{"formula": "α-quartz SiO2(0001) with 9.7 geminal silanols per nm²", "case": "etch step (*O)2SiF2 + CHF3(g) → (*O)SiF3 + *OCHF2 (CHF3 breaking the Si-O back bond), 1.44 nm² cell", "xc": "r2SCAN+rVV10", "remark": "so low a frequency is only rough", "lower bound on the transition state's imaginary frequency [cm-1]": 106}